DFT results

crystal, space group, functional, result
Rh₅CuZn₂B₂, P4/mbm, r2SCAN meta-GGA, interband ε2 at 3 eV 12; interband ε2 at 5 eV 7.8
FrP₂IO₈, C2/m, r2SCAN shifted to the HSE06 gap + spin-orbit coupling, zero-frequency electronic refractive index 1.90; high-frequency dielectric constant 3.59; index of refraction n for 589 nm light 1.97; optical birefringence (λ → ∞) 0.090; 589 nm birefringence 0.114; Abbe coefficient 14
NiIn₂, Fm-3m, r2SCAN meta-GGA, unscreened plasma energy of the conduction electrons 7.76 eV; lowest plasmon energy 12.44 eV; −Re(ε)/Im(ε) at a wavelength of 633 nm 0.10; absorptance averaged over the solar spectrum in the opaque limit 30 %; visible light transmission (VLT) through a 10 nm film 25 %; avg. Im ε_inter for λ from 800 to 2500 nm 14
SrCaNiZn, R3m, r2SCAN+rVV10, interband ε2 at 0.5 eV 74; interband ε2 at 0.75 eV 31; interband ε2 at 1 eV 15; interband ε2 at 1.25 eV 17; interband ε2 at 1.5 eV 14; interband ε2 at 2 eV 10
Ca8In2Al, Immm, r2SCAN meta-GGA, N(EF) 0.36 per eV per atom
C₁₂H₁₁FeNO₅S, P-1, r2SCAN+rVV10, N 2p orbital occupancy per atom 3.6; band center ε_2p − E_VBM of occupied N states -5.70 eV; H 1s orbital occupancy per atom 0.6; band center ε_1s − E_VBM of occupied H states -5.92 eV; Fe 3d orbital occupancy per atom 6.8; band center ε_3d − E_VBM of occupied Fe states -1.54 eV
EuCuSeF, P4/nmm, r2SCAN meta-GGA, "band-gap shift per unit pressure 38.4 meV/GPa; calculated hydrostatic deformation potential of the gap (dE_g/dlnV) -2.62 eV; calculated direct band gap deformation potential ∂Eg,dir/∂ln V -2.62 eV; d ln μ/d ln V of the magnetic moment μ 0.02; bulk modulus 68.2 GPa"
MgAg3Zn2, P4/mmm, r2SCAN meta-GGA, Ag 4d orbital occupancy per atom 9.9; centre of gravity of the occupied Ag 4d states with respect to the Fermi energy -5.39 eV; Zn 3d orbital occupancy per atom 10; centre of gravity of the occupied Zn 3d states with respect to the Fermi energy -7.82 eV
PrAg₂Si₂, I4/mmm, r2SCAN meta-GGA, interband ε2 at 0.5 eV 20; interband ε2 at 0.75 eV 28; interband ε2 at 1 eV 24; interband ε2 at 1.25 eV 22; interband ε2 at 1.5 eV 22; interband ε2 at 2 eV 14
LaPd4Sb2, P42/mnm, r2SCAN meta-GGA, Vzz(La) 3.87 ×10²¹ V/m²; EFG asymmetry parameter η at the La site 0.84; magnitude of CQ(La) 19.3 MHz; maximum lanthanum nuclear quadrupole resonance (NQR) frequency 3.82 MHz; Vzz(Pd) 1.86 ×10²¹ V/m²; EFG asymmetry parameter η at the Pd site 0.79
Mg(NH₃)₂I₂, C2/m, r2SCAN+rVV10, minimum N–H interatomic distance 1.02 Å; minimum Mg–N interatomic distance 2.13 Å; minimum H–I interatomic distance 2.90 Å
Ba₈PN₂, C2/m, r2SCAN+rVV10, minimum Ba–N interatomic distance 2.44 Å; minimum Ba–P interatomic distance 3.13 Å
YIn₂CrS₆, R3, r2SCAN meta-GGA, Bader partial charge averaged over Y sites 2.05 e; Bader partial charge averaged over In sites 1.43 e; Bader partial charge averaged over Cr sites 1.46 e; Bader partial charge averaged over S sites -1.06 e
Y4AlSn3, Pmm2, r2SCAN meta-GGA, unscreened plasma energy of the conduction electrons 3.17 eV; lowest of the three principal unscreened plasma energies 1.87 eV; lowest plasmon energy 13.61 eV; absorptance averaged over the solar spectrum in the opaque limit 53 %; visible light transmission (VLT) through a 10 nm film 30 %; spectral width of the hyperbolic regime 0.00 eV
β-Rh₂As, -, r2SCAN meta-GGA, R(450 nm) 51 %; R(550 nm) 51 %; R(633 nm) 53 %; R(650 nm) 53 %
Tl₂SnGeI₆, P4mm, r2SCAN+rVV10, Tl 6s orbital occupancy per atom 2.0; band center ε_6s − E_VBM of occupied Tl states -5.82 eV; Tl 6p orbital occupancy per atom 0.8; Sn 5s orbital occupancy per atom 1.9; band center ε_5s − E_VBM of occupied Sn states -6.41 eV; Sn 5p orbital occupancy per atom 1.8